ordered Cs1.5Na0.5AuAs0.5P0.5 in #6 by PET-MAD-S 1.6 (machine-learned potential) => bulk modulus B_0 16 GPa